{"compound": "B24 C1 Mg2", "space_group": "P-4n2, No. 118", "method": "DFT (r2SCAN)", "strongest Raman line [cm-1]": 457, "strongest Raman line percent of area": 12, "strongest Raman line efficiency [×10⁻⁹ per cm per sr]": 480, "total Raman efficiency [×10⁻⁹ per cm per sr]": 3900, "mean electronic permittivity": 7.81}
{"compound": "Ag2 Cd1 Se3 Si1 Te1", "space_group": "Cm, No. 8", "method": "r2SCAN and r2SCAN+rVV10", "remark": "signs depend on the cell's orientation", "ions' part of the Pockels coefficient (r13) [pm/V]": -0.91, "ions' part of the Pockels coefficient (r51) [pm/V]": -0.72, "ions' part of the Pockels coefficient (r11) [pm/V]": -0.35, "ions' part of the Pockels coefficient (r23) [pm/V]": 1.28, "ions' part of the Pockels coefficient (r42) [pm/V]": 0.96, "ions' part of the Pockels coefficient (r53) [pm/V]": 0.20}
{"compound": "SmScO3", "space_group": "Pnma", "measured": "static permittivity = 18 (perovskite, single crystal)", "method": "DFT (r2SCAN)", "static dielectric constant": 23.9}
{"compound": "2H-MoS2", "space_group": "P63/mmc", "method": "r2SCAN+rVV10", "percent change of axes for 1 percent of volume (a)": 0.11, "percent change of axes for 1 percent of volume (c)": 0.78}
{"compound": "AgRuF5", "space_group": "C2/c", "method": "DFT (r2SCAN)", "remark": "without LO-TO splitting", "highest zone-center phonon frequency [cm⁻¹]": 598}
{"compound": "O7 P2 V1", "space_group": "Fdd2, No. 43", "method": "r2SCAN+U", "isochoric specific heat at 298 K [J/(g K)]": 0.691}
{"compound": "Ca3Sn2O7", "space_group": "Cmc21", "method": "DFT (r2SCAN)", "powder d [pm/V]": 0.33, "largest d with pump and harmonic polarised alike [pm/V]": 0.49, "Miller ratio [pm/V]": 0.016}
{"compound": "stephanite (Ag5SbS4)", "method": "DFT (r2SCAN)", "electronic permittivity": 8.71, "ionic permittivity": 8.28, "refractive index": 2.95, "birefringence": 0.089, "reflectance below the gap": 0.244, "electronic polarisability [Å³ per formula unit]": 36.5}
{"compound": "sodium silver oxide NaAgO", "space_group": "I4/mmm, No. 139", "system": "temperature: 300 K", "method": "DFT (r2SCAN)", "cubic forces at classical thermal displacements percent of harmonic": 23, "four phonon percent of heat carrying phonons scattering": 16, "tunnelling percent of conductivity": 4}
{"compound": "Cu2ZnSiSe4", "space_group": "Pmn21", "system": "at 300 K", "method": "DFT (r2SCAN)", "frequency below which heat is carried in 100 nm grains (50%) [cm-1]": 42, "frequency below which heat is carried in 100 nm grains (90%) [cm-1]": 91}
{"compound": "Cs6Cr2O7", "space_group": "P21/c", "method": "r2SCAN+U", "rms displacement at 298 K (Cs, a) [Å]": 0.141, "rms displacement at 298 K (Cs, b) [Å]": 0.139, "rms displacement at 298 K (Cs, c) [Å]": 0.149, "rms displacement at 298 K (Cr, a) [Å]": 0.112, "rms displacement at 298 K (Cr, b) [Å]": 0.097, "rms displacement at 298 K (Cr, c) [Å]": 0.112}
{"compound": "Zr-Ru compound ZrRu2", "space_group": "P63/mmc, No. 194", "method": "DFT (r2SCAN)", "plasma energy [eV]": 2.9, "root mean square Fermi speed [×10⁶ m/s]": 0.24, "coupling weighted logarithmic mean phonon energy [meV]": 15, "coupling weighted root mean square phonon energy [meV]": 18, "lambda times mean square phonon energy [meV²]": 270, "phonon energy below which half of lambda lies [meV]": 16}
{"compound": "YNi3", "space_group": "R-3m", "method": "DFT (r2SCAN)", "rms displacement along one axis at 298 K (Y) [Å]": 0.081, "rms displacement along one axis at 298 K (Ni) [Å]": 0.078}
{"compound": "ordered Cs2K0.5Li0.5GaF6", "space_group": "R-3m, No. 166", "method": "DFT (r2SCAN)", "isochoric specific heat at 298 K [J/(g K)]": 0.465}
{"compound": "Mg2AsN3", "space_group": "Cmc21", "method": "DFT (r2SCAN)", "static dielectric constant": 8.7}
{"compound": "As2 C1 O5", "space_group": "P1, No. 1", "method": "r2SCAN and r2SCAN+rVV10", "remark": "signs depend on the cell's orientation", "Pockels coefficient (r12) [pm/V]": -2.63, "Pockels coefficient (r32) [pm/V]": 2.44, "Pockels coefficient (r53) [pm/V]": -2.08, "Pockels coefficient (r13) [pm/V]": 1.85, "Pockels coefficient (r33) [pm/V]": -0.78, "Pockels coefficient (r41) [pm/V]": -0.76}